* OSe$_{2}$VY [C2/m]: HSE06 atomic volume 17.9 Å3/atom
* CaZn$_{3}$Se$_{4}$ (calcium zinc selenide) [P-43m]: HSE06 ΔH$_{f}$ -1.07 eV/atom
* NiAu$_{2}$Zn intermetallic [P4/mmm]: HSE06 Θ$_{D}$ (elastic) 253.2 K
* F [R-3m]: B3LYP calculated direct gap E$_{g}$,dir 6.056 eV
* Li$_{3}$SbSe$_{2}$Te$_{2}$ [Cmm2]: HSE06 calculated electronic band gap 1.97 eV
* CrCo$_{2}$ intermetallic [Immm]: PBEsol (remark: without LO-TO splitting) highest-frequency Γ mode without LO–TO splitting 270 cm-1
* Nb$_{6}$PdGa intermetallic [Pm-3]: HSE06 ΔH$_{f}$ -0.21 eV/atom
* Ge$_{3}$Si$_{6}$Sn [I-4m2]: r2SCAN atomic volume 22.2 Å3/atom
* NbMoAl intermetallic [Imma]: MS-PBEl (remark: doubtful: it includes the strain energy of another functional's geometry) ΔH$_{f}$ -0.16 eV/atom
* La$_{2}$Cu intermetallic [R-3m]: LDA (VWN) calculated electronic band gap 0.00 eV
* Nb3Cu [Pm-3n]: PBEsol VRH Poisson's ratio 0.327, longitudinal sound speed in the polycrystalline material 5.642 km/s, isotropic aggregate V$_{S}$ 2.861 km/s, Θ$_{D}$ (elastic) 377.4 K
* CuAu$_{2}$PdIn intermetallic [P3m1]: r2SCAN (remark: doubtful: this method may have relaxed the cell to another structure than the given one) ΔH$_{f}$ -0.10 eV/atom